Simulation summary

Compound	Space group	Case	Method	Remark	Result
monoclinic Ba1 Mo3 O10	P2_1/c	substitutional Cl impurity at the O site (Cl_O), Wyckoff position 4e at (0.43, 0.64, 0.92)	r2SCAN with HSE06 band edges	further charges may be stable	emission linewidth at 300 K for hole capture by the 0 charge state 0.62 eV
theta-Al2O3	-	Mg-vacancy pair (Mg_Al–V_Al)	DFT-HSE06	Mg_Al–v_Al(-4) may not be converged; Mg_Al–v_Al can rearrange into a lower defect; v_Al(-3) may not be converged	binding energy (Mg_Al^-1 + V_Al^-3 → (Mg_Al-V_Al)^-4, > 0 is attractive) -0.90 eV
wolframite-type InVO4	P2/c	interstitial H	r2SCAN with HSE06 band edges	-	trap level E_t − E_v (+1/0) 2.39 eV; trap depth E_c − E_t (+1/0) 0.65 eV
cubic pyrochlore Y2Ge2O7	-	antisite Ge on the Y sublattice (Ge_Y), at the chemical potential limit most favorable to the defect	r2SCAN with HSE06 band edges	-	E_form (E_F at midgap) 0.76 eV
zinc-blende GaP	-	S-vacancy pair (S_P–V_P)	DFT-r2SCAN	the host may rearrange around S_P–v_P(0); S_P–v_P can rearrange into a lower defect	trap level E_t − E_v (+2/0) 0.51 eV
monoclinic B1 H1 O4 Zn2	P2_1	(10-2) slab, ZnO termination above Zn, from the bulk band edges	DFT-HSE06	-	ionisation energy 7.6 eV
orthorhombic As1 P1 Si1 Zn1	I2_12_12_1	Si vacancy (V_Si), at the chemical potential limit most favorable to the defect	r2SCAN with HSE06 band edges	further charges may be stable	E_form (E_F at midgap) 2.21 eV
rhombohedral O6 Pt1 Sr3 Zn1	R-3c	substitutional N impurity at the O site (N_O)	DD-RSH-CAM	-	trap level E_t − E_v (+1/0) 1.52 eV; trap depth E_c − E_t (+1/0) 4.15 eV; trap level E_t − E_v (0/−1) 2.90 eV; trap depth E_c − E_t (0/−1) 2.78 eV
orthorhombic In1 O3 Sc1	Pnma	(100) slab, 2 O termination above O, from the bulk band edges	DFT-HSE06	-	E_vac − E_CBM 2.2 eV
Cu2O	Pn-3m	Cu vacancy	DFT-HSE06	-	M_tot (q = -1) 0 Bohr magnetons
orthorhombic Ge1 Mg1 Ni1	Pnma	(100) slab, half a layer of Mg termination above Ni, Ge, Ge, Ni, 2 Mg and Ni	DFT-r2SCAN	-	vertical relaxation of surface magnesium (negative towards the centre of the slab) -0.25 Å
orthorhombic Mg3 Nb2 O8	Cmce	(001) slab, half a layer of Mg2O2 termination above O, Nb, MgO4, Nb, O and Mg2O2, from the bulk band edges	DFT-HSE06	-	E_vac − E_CBM 1.4 eV
K3Cd2SbO6	C2/m	F on O's site, site 4i at 0.27 0 0.69, in the growth that favours it most	r2SCAN with HSE06 band edges	further charges may be stable	E_f(q = +1, E_F = E_VBM) -1.53 eV; E_f(q = -1, E_F = E_VBM) 4.91 eV
rhombohedral GeTe	-	substitutional As impurity at the Te site (As_Te)	DFT-HSE06	-	trap level E_t − E_v (0/−1) 0.00 eV; trap depth E_c − E_t (0/−1) 0.73 eV
tungstenite (WS2)	P6_3/mmc	Co interstitial (Co_i), at the chemical potential limit most favorable to the defect	r2SCAN+rVV10 with HSE06 band edges	-	E_f(q = +2, E_F = E_VBM) 1.20 eV; E_f(q = +1, E_F = E_VBM) 0.93 eV; E_f(q = 0, E_F = E_VBM) 1.52 eV; E_f(q = -1, E_F = E_VBM) 2.41 eV
CaGa2P2	P63/mmc	C on P's site, in the growth that favours it most	r2SCAN with HSE06 band edges	-	E_f(q = 0, E_F = E_VBM) 1.31 eV; E_f(q = -1, E_F = E_VBM) 1.32 eV
cubic Au5 Ca1	F-43m	(100) slab, half a layer of Au termination above 2 Au	DFT-r2SCAN	-	WF 4.7 eV
monoclinic Bi2 Pd1 Pt1 Sr1	P2_1/m	(001) slab, Pd termination above Bi and, on the other side, Sr termination above Bi	r2SCAN+rVV10	-	mean E_surf 0.96 J m⁻²; tensile surface stress averaged over both faces and all in-plane directions 0.1 N/m
tetragonal Ga3 Os1	P4_2/mnm	self-trapped hole polaron	DFT-r2SCAN	no self-trapped carrier was found	self-trapping energy 0.00 eV
trigonal Au1 Bi2 Ni1	P-3m1	(0001) slab, Bi termination above Ni	DFT-r2SCAN	-	WF 4.2 eV
orthorhombic Ir1 Mn2	Cmcm	(001) slab, Ir1 Mn2 termination above Ir1 Mn2	DFT-r2SCAN	-	mean of the two principal surface stresses (tension positive) 0.5 N/m
CaFe2O4-type BaLa2O4	-	-	DFT-r2SCAN	-	nearest-neighbour La–O distance 2.36 Å; nearest-neighbour Ba–O distance 2.80 Å
Ga2O3	C2/m	Mo migration by the interstitial mechanism, β-phase, charge +2, unpaired electrons: 2	DFT-r2SCAN	In r2SCAN a form with the displaced host atom further from the guest, or the host further rearranged, lies up to 0.3 eV below the lowest compact form	E_m along [0 1 0] 1.35 eV; upper bound to the energy barrier for 2D migration in the (1 0 0) plane 1.64 eV
orthorhombic Ga1 O4 Sb1	Cmmm	(010) slab, O termination above GaSbO2, from the bulk band edges	DFT-r2SCAN	-	E_vac − E_CBM 6.2 eV